We ran anisotropic Eliashberg theory in PBEsol on GaGe5NiY2 (Amm2) and found that its superconducting temperature by anisotropic Eliashberg theory is 1.2 K.
When face-centered cubic platinum is calculated with anisotropic Eliashberg theory in PBEsol, the superconducting temperature by anisotropic Eliashberg theory is 1.0 K. Measurements on it find a superconducting temperature of 0.0019 K (only powdered Pt superconducts).
When ScTi3N4 (Cmmm) is calculated with anisotropic Eliashberg theory in PBEsol, the superconducting temperature by anisotropic Eliashberg theory is 5.3 K.
When Sc4ZrN4 (I4/m) is calculated with anisotropic Eliashberg theory in PBEsol, the superconducting temperature by anisotropic Eliashberg theory is 0.0 K.
When YAgSi (P-62m) is calculated with anisotropic Eliashberg theory in PBEsol, the superconducting temperature by anisotropic Eliashberg theory is 0.0 K.
When CuLaMg (P-62m) is calculated with anisotropic Eliashberg theory in PBEsol, the superconducting temperature by anisotropic Eliashberg theory is 3.2 K.
We ran anisotropic Eliashberg theory in PBEsol on PdZnZr6 (I4/mmm) and found that its superconducting temperature by anisotropic Eliashberg theory is 0.6 K.
We ran anisotropic Eliashberg theory in PBEsol on Pt5Ge (C2/m) and found that its superconducting temperature by anisotropic Eliashberg theory is 0.0 K.